DFT results

| Formula | Space group | Theory | ΔE_f [eV/atom] |
|---|---|---|---|
| TaMnAl₁₀ | P312 | DFT (LDA) | -0.17 |